Simulation summary

At the DFT-PBE level, Na2ClBr (space group R-3m) (+2% biaxial strain in the (10-10) plane) shows a mean atomic volume of 25.7 Å3/atom.
According to DFT-PBE, ordered In0.5Al0.5As0.5Sb0.5 (space group Pm, no. 6) has a mean atomic volume of 29.7 Å3/atom.
At the PET-MAD-S 1.6 (machine-learned potential) level, ordered PbTe0.25Se0.75 (space group Pm-3m, no. 221) (under uniaxial strain of -2.4% in the [111] direction) shows a mean atomic volume of 30.9 Å3/atom.
At the DFT-PBEsol level, iron monoantimonide (space group P6_3/mmc, no. 194) (in the ferromagnetic phase) shows a mean atomic volume of 16.8 Å3/atom.
At the DFT-PBE level, Ni7Zn5C3 (space group Pmma) shows a mean atomic volume of 10.8 Å3/atom.
At the DFT-r2SCAN level, ordered Sn0.4Ge0.2Si0.4 (space group R3m, no. 160) shows a mean atomic volume of 26.5 Å3/atom.
At the PBE+D3(BJ) level, InBPAs (space group R3m, no. 160) (5 GPa) shows a mean atomic volume of 16.6 Å3/atom.
According to DFT (LDA), PbSn3S4 (space group R-3m, no. 166) (1.5 GPa) has a mean atomic volume of 23.1 Å3/atom.